DFT results

Al3NP2 (P6_3mc) by GGA-PBEsol -> bulk modulus 103 GPa